LAK on r2SCAN geometries run on molybdenum-doped SnO₂ (P42/mnm) with [Mo_Sn] = 5.7×10²⁰ cm⁻³ (2.08% of that sublattice), periodic array of neutral dopants, at the undoped r2SCAN lattice, no spin-orbit coupling (remark: not checked against measurements) finished: mean energy of the lowest minority-spin Mo d level in the conduction band (above the valence band edge) = 4.04 eV, bottom of the lowest minority-spin Mo d level in the conduction band (above the valence band edge) = 3.94 eV, top of the lowest minority-spin Mo d level in the conduction band (above the valence band edge) = 4.17 eV, filling of the lowest minority-spin Mo d level in the conduction band = 0.0 %, share on Mo of the lowest minority-spin Mo d level in the conduction band = 74 %
LAK on r2SCAN geometries run on ZnO:Mo (P63mc, [Mo] = 2.6×10²¹ cm⁻³, 6.25% of Zn sites), periodic array of neutral dopants, at the undoped r2SCAN lattice, no spin-orbit coupling (remark: not checked against measurements) finished: mean energy of the lowest minority-spin Mo d level in the conduction band (above the valence band edge) = 4.20 eV, bottom of the lowest minority-spin Mo d level in the conduction band (above the valence band edge) = 4.06 eV, top of the lowest minority-spin Mo d level in the conduction band (above the valence band edge) = 4.38 eV, filling of the lowest minority-spin Mo d level in the conduction band = 0.0 %, share on Mo of the lowest minority-spin Mo d level in the conduction band = 71 %
LAK on r2SCAN geometries run on SnO2 (P42/mnm) with Mo on 3.12% of the Sn sites (8.6×10²⁰ cm⁻³), periodic array of neutral dopants, at the undoped r2SCAN lattice, no spin-orbit coupling (remark: not checked against measurements) finished: mean energy of the lowest minority-spin Mo d level in the conduction band (above the valence band edge) = 4.05 eV, bottom of the lowest minority-spin Mo d level in the conduction band (above the valence band edge) = 3.94 eV, top of the lowest minority-spin Mo d level in the conduction band (above the valence band edge) = 4.22 eV, filling of the lowest minority-spin Mo d level in the conduction band = 0.0 %, share on Mo of the lowest minority-spin Mo d level in the conduction band = 68 %
LAK on r2SCAN geometries run on SnO₂:Mo (P42/mnm, 4.17% of the Sn sublattice, [Mo] = 1.1×10²¹ cm⁻³), periodic array of neutral dopants, at the undoped r2SCAN lattice, no spin-orbit coupling (remark: not checked against measurements) finished: mean energy of the lowest minority-spin Mo d level in the conduction band (above the valence band edge) = 4.09 eV, bottom of the lowest minority-spin Mo d level in the conduction band (above the valence band edge) = 3.92 eV, top of the lowest minority-spin Mo d level in the conduction band (above the valence band edge) = 4.17 eV, filling of the lowest minority-spin Mo d level in the conduction band = 0.0 %, share on Mo of the lowest minority-spin Mo d level in the conduction band = 74 %